Calculated properties

crystal  symmetry  case  theory  work function φ [eV]
Ag-Al compound AgAl  C2/m, #12  (100) surface, 4.1 Å thick film  PBEsol  4.40
Sc3Ni2Ga  P4/mmm  (110) surface, 9.0 Å film  PBEsol  3.59
Sc2NS  P63/mmc, #194  (11-20) surface, 5.0 Å thick film  PBEsol  2.85
SrAg2GeSi  I4mm, #107  (100) surface, 4.4 Å thick film  PBEsol  3.55
Y-Cu-Al compound Y3CuAl5  P-62m, #189  (10-10) surface, 18.1 Å thick film  PBEsol  3.36
MgAg2Cu  -  (100) film, about 10 Å thick ({110} on the underlying tetragonal axes), with Pd for the outermost Ag  vdW-DF  3.86
titanium vanadium aluminum nitride Ti3VAl2N2  P3m1, #156  (11-20) surface, 4.4 Å thick film  r2SCAN  3.71
Y-Ni-Al compound YNiAl2  Cmmm, #65  (100) surface, 6.2 Å thick film  PBEsol  4.14